First-principles data

Formula; Space group; Theory; Energy of formation [eV per atom]
HgCaO₂; R3̄m, #166; r2SCAN+rVV10; -1.96
AuBrCl₂; C2/m, #12; rev-vdW-DF2; -0.27
ScZrH3; P4/nmm; r2SCAN meta-GGA; -0.61
Ga₃Cu₂Sc; P6/mmm, #191; r2SCAN meta-GGA; -0.31